Computed values

## gaseous La(NMe2)3, name: tris(dimethylamido)lanthanum
binary-encounter-Bethe (BEB) theory on Hartree-Fock orbitals with an ωB97M-V threshold results
remark: not checked against measurements
σ_ion (total, electron impact, 8 eV): 0.196 Å²
σ_ion (total, electron impact, 10 eV): 1.16 Å²
σ_ion (total, electron impact, 12 eV): 2.54 Å²
σ_ion (total, electron impact, 15 eV): 5.18 Å²
σ_ion (total, electron impact, 20 eV): 11.2 Å²
σ_ion (total, electron impact, 30 eV): 20.0 Å²

## RP Ba₄Sn₃O₁₀, cell and ions fully relaxed at 0 GPa, I4/mmm, Ruddlesden-Popper prototype axes ordered a ≤ b
DFT-LDA results
remark: the same calculation in r2SCAN+rVV10 missed its lab check
soft-mode fraction of the ionic dielectric tensor component ε_ion,aa: 0.42
soft-mode share of the b-axis lattice permittivity: 0.42

## adsorbate-free Ir(111), band of the Al-C stretch of CH3 bonded to Al (mixed with the rock of CH3 bonded to Al; one mode per cell) at the reacting site before the step Cl* + AlMe2* → AlMe2Cl (earlier: AlMe2Cl monomer dissociates at its bond to Cl), cell area 1.0 nm²
rev-vdW-DF2 results
average length of the stretching bonds: 1.954 Å

## CF2C(OH)CHC(CF3)OH adsorbed on Al/Cu-terminated η2-CuAl(001) (axes b < c < a)
RPBE//rev-vdW-DF2 results
remark: the same calculation in rev-vdW-DF2 missed its lab check
binding energy to the surface (negative if bound): -0.80 eV
energy of formation from H₂O(g), CH₄(g), HF(g) and H₂(g): 10.80 eV